| formula | symmetry | system | method | remark | density of states within about 0.4 eV of the Fermi level [states/eV per atom] |
|---|---|---|---|---|---|
| HfTi2TaN4 | P3m1 | Zr substituting for Ta (site 1 of 2), 25% Zr | r2SCAN meta-GGA | - | 0.354 |
| hexagonal Au₃BiCa₂ | P6/mmm | substitutional Sr on the Ca site (next to 12 Au and 2 Ca), sublattice concentration 1/12 | DFT (PBEsol) | doubtful | 0.360 |